Computed values

DFT-PBEsol predicts that MgCa3S3O [Amm2, no. 38] (remark: doubtful: the cell and its end members may not have kept one structure) has an energy of mixing from Ca3MgO4 and Ca3MgS4 in the Cmmm structure of 72.21 meV/atom. DFT (r2SCAN) gives MgCa3S2O2 [Cmmm, no. 65] (remark: doubtful: the cell and its end members may not have kept one structure) an energy of mixing from Ca3MgO4 and Ca3MgS4 in the Cmmm structure of 315.3 meV/atom. DFT (r2SCAN) gives MgCa3SO3 [Amm2, no. 38] (remark: doubtful: the cell and its end members may not have kept one structure) an energy of mixing from Ca3MgO4 and Ca3MgS4 in the Cmmm structure of 137.3 meV/atom.